We ran r2SCAN meta-GGA on oxygen interstitial near the heterointerface of an amorphous Al₂O₃ film on amorphous InGaZn₄O₇ (0.7 Å into the amorphous Al2O3 from interface 1, bonded to 1 Al + 3 Zn at charge +1, bonded to 1 Al + 1 Ga + 1 Zn at charge -2) (remark: one site in one model; a metastable level in HSE06; the glass itself may hold the carrier; not converged with the cell's size; the same calculation in HSE06 missed its lab check) and found that its -1/-2 trap level above the valence band edge of amorphous InGaZn₄O₇ is 0.65 eV.